{"formula": "gas-phase dissociative ionization e⁻ + SiH(NMe2) → SiH + NMe2⁺ (rearranged) + 2 e⁻", "xc": "CCSD(T)//ωB97X-D3(BJ)", "remark": "not checked against measurements", "0 K thermochemical threshold energy [eV]": 9.85}
{"formula": "bare C54-TiSi2(001)", "case": "C atom (bonded to 2 H, N and C; one of 4 alike) of intact adsorbed Hf(NEtMe)4, coverage 0.64 per nm²", "xc": "r²SCAN ΔSCF on r²SCAN+rVV10 geometries", "remark": "not checked against measurements; the thin slab distorts; the surface is metastable, as it has a lower form; the hole is probably overscreened in this small cell; a charge-transfer final state, so the main line may lie higher", "core-level C 1s binding-energy shift (relative to C bonded to 2 H, N and C in gaseous Hf(NEtMe)4, after adding the adsorbate-free surface's work function) [eV]": -0.42, "final-state (screening) part of the C 1s shift (relative to C bonded to 2 H, N and C in gaseous Hf(NEtMe)4, after adding the adsorbate-free surface's work function) [eV]": -1.28}
{"formula": "SiO2(101) (α-cristobalite, OSiMe3: 2.4 nm⁻², OH: 2.4 nm⁻²)", "case": "C atom (in a molecule with no bond to the surface; bonded to 3 H and C) of intact adsorbed Si(nPr)(OMe)3, at a coverage of 0.61/nm²", "xc": "r²SCAN ΔSCF on r²SCAN+rVV10 geometries", "remark": "its lab check passed, but had no case like this; one of several forms of this termination", "C 1s core ionization energy (relative to the vacuum level of the surface with no adsorbate, calibrated using one experimental peak) [eV]": 290.09}
{"formula": "CH3C(O)2CHC(CH2)O(ads) → CH3C(O)2CHC(CH)O(ads) + H(ads) on the Rh(100) surface", "xc": "RPBE//rev-vdW-DF2", "barrier height from the adsorbed reactant to the transition state [eV]": 0.81}
{"formula": "bare Co(0001)", "case": "Br atom (bonded to Hf, and to 3 Co of the surface; one of 2 alike) of intact adsorbed HfBr4, coverage 1.19 per nm²", "xc": "r²SCAN on r²SCAN+rVV10 geometries", "Bader charge on Br in the ground state [e]": -0.55, "Br Bader charge (core-hole state, incl. hole charge) [e]": -0.03, "core-hole-induced increase in the adsorbate's Bader electron count (overestimates CT)": 0.63}
{"formula": "HfZrO4", "sg": "P21", "case": "Pt on Zr's site, an ordered alloy, with the pure elements as reservoirs", "xc": "HSE", "remark": "a hybrid suits this metal reservoir poorly; not checked against measurements", "formation energy ΔE_f with the Fermi level at the center of the bandgap [eV]": 10.45, "favored charge state for the Fermi level at the gap center [e]": 0.00, "E_f(q = +3, E_F = E_VBM) [eV]": 7.84, "E_f(q = +1, E_F = E_VBM) [eV]": 9.41, "E_f(q = 0, E_F = E_VBM) [eV]": 10.45, "E_f(q = -1, E_F = E_VBM) [eV]": 13.33}
{"formula": "amorphous In-Ga-Zn oxide (In:Ga:Zn = 1:4:1)", "case": "O atom (bonded to 1 In and 2 Ga; 2.85 Å from the defect) at an O vacancy (charge +2; the missing O was bonded to 1 In, 1 Ga and 1 Zn; nearest metals Zn at 2.2 Å, In at 2.4 Å, Ga at 2.7 Å, Ga at 3.2 Å and Ga at 3.8 Å)", "xc": "HSE06 on r²SCAN geometries", "remark": "such values missed their lab check; a learned potential made the glass", "¹⁷O quadrupolar coupling constant C_Q [MHz]": 6.45}
{"formula": "wurtzite AlN", "case": "Si–Ge complex (Si_Al–Ge_Al), charge +1, spin 1/2, about Cs symmetry, nucleus: Al with 4 N at 1.88 to 1.90 Å, 3.16 Å from the atom with the most spin, mean of 2 alike", "xc": "PBEsol on HSE06 geometries", "remark": "this charge is never the stable one", "Voronoi atomic spin population ρ [electrons]": 0.009}
{"formula": "borosilicate glass with four B to 15 Si (modelled as Si30B8O72)", "case": "reaction Si-O + NH3 → Si-NH2 + H-O of one molecule with one Si-O bond, at one 1.63 Å bond picked for a low transition state and for a low product, with the attacked Si bonded to 4 O, and the leaving O to 1 B and 1 Si at an angle of 137° to the bond", "xc": "transition-state theory on r²SCAN+rVV10", "remark": "not checked against measurements; the glass is a bond-switching model; may be several orders of magnitude too high; no tunnelling or back reaction", "log10(k/s⁻¹) at 25 °C, with the molecule already next to the bond": 3.4, "log10(r/s⁻¹) for the per-bond rate r at 25 °C and an equilibrium gas pressure of 1 bar": -1.1}
{"formula": "Ir", "sg": "Fm-3m, No. 225", "case": "(111) cleavage through a layer of substitutional Cd on Ir sites, Cd coverage 3.91 atoms nm⁻² or 1 per 4 primitive 1×1 cells, no net cell charge, cleavage through a 2.22 Å interlayer gap, Cd on the relaxed free surface after separation", "xc": "r²SCAN", "QTAIM atomic charge q(Cd) [e]": 0.56, "shortest Cd-Ir interatomic distance [Å]": 2.831, "height h_Cd above the highest host surface atom [Å]": 0.79}
{"formula": "short-circuited Rh(111)/Hf0.5Zr0.5O2(111)/Rh(111) capacitor with the film in the ferroelectric Pca2_1 phase", "case": "6 cation planes thick, ordered alloy, fcc Rh strained to fit the film, abrupt single-domain model, polarization counted from cubic fluorite, with 1 O removed for each outermost cation at its top interface, polarized away from the top interface", "xc": "LDA on r²SCAN+rVV10 geometries", "remark": "the same calculation in HSE06 missed its lab check", "φ_Bn at the interface where P points from the electrode into the film [eV]": 1.37, "Φ_n (P pointing toward the interface) [eV]": 1.77, "hole Schottky barrier height with polarization pointing away from the interface [eV]": 2.59, "Φ_p (P pointing toward the interface) [eV]": 2.19}
{"formula": "the first transition state in the aqueous cleavage of the Si-O bond of Si(OH)F2-OSiH3 (a cluster model of SiO2) by OH⁻", "case": "2 further explicit waters, etchant at 1 mol/L, associative path; at this point: Si-O forms and 2 H transfers", "xc": "B3LYP-D4/C-PCM", "length of the Si–O bond to the leaving group [Å]": 1.630, "imaginary frequency magnitude [1/cm]": 193, "length of the forming Si–O bond [Å]": 2.212, "attack angle relative to the bond to the leaving group [°]": 84}
{"formula": "reaction CHCCHC* → 2 CHC* on Ni/Si-terminated NiSi(010) (axes b < a < c)", "xc": "RPBE//rev-vdW-DF2", "remark": "not checked against measurements; the surface itself rearranges", "reaction energy with each species adsorbed separately [eV]": 0.39}
{"formula": "a-InGaZnO (In:Ga:Zn = 3:1:1)", "case": "hydroxyl's O at interstitial H (charge +1)", "xc": "LAK on r²SCAN geometries", "remark": "such values missed their lab check; a learned potential made the glass; some sites aren't minima in HSE06; some sites include a lasting rearrangement of the glass", "mean absolute ¹⁷O NQCC (C_Q) of 32 oxygen sites [MHz]": 5.62, "minimum absolute nuclear quadrupole coupling constant C_Q of oxygen-17 among 32 sites [MHz]": 3.65, "largest absolute ¹⁷O quadrupole coupling constant C_Q among 32 sites [MHz]": 7.31, "1σ variation over 32 sites in the unsigned ¹⁷O NMR quadrupolar coupling C_Q [MHz]": 0.96, "average magnitude of C_Q = e²qQ/h for ¹⁷O over the 5 sites with a bonding environment of 2 In and 1 Zn [MHz]": 6.00, "mean ¹⁷O abs(C_Q), 13 sites bonded to 3 In [MHz]": 5.54}
{"formula": "a-InZnO (In:Zn = 1:1)", "case": "Zn atom (bonded to 4 O; to 5 O without the defect; 2.32 Å from the defect) at an O vacancy holding one H (charge +1; as H on metal; the missing O was bonded to 1 In and 3 Zn; nearest metals Zn at 2.0 Å, In at 2.2 Å, Zn at 2.3 Å, In at 3.0 Å and Zn at 3.1 Å)", "xc": "HSE06 on r²SCAN geometries", "remark": "such values missed their lab check; a learned potential made the glass; includes a lasting rearrangement of the glass", "⁶⁷Zn C_Q [MHz]": 26.2}
{"formula": "F-43m InAs containing 2.8×10²⁰ cm⁻³ of Sc_In defects (1.56% of In sites)", "case": "periodic impurity array (q = 0), undoped r2SCAN+rVV10 latt. params., w/o SOC", "xc": "LAK on r²SCAN geometries", "remark": "not checked against measurements", "number of free charge carriers in the host bands per impurity atom": 0.00}